DFT results

W2Ni in I4/mmm, No. 139 was studied in GGA-PBEsol, where its average DOS within approximately ±0.2 eV of the Fermi level equals 1.345 states/eV per atom and its avg. Fermi velocity vF equals 2.112 10⁵ m/s.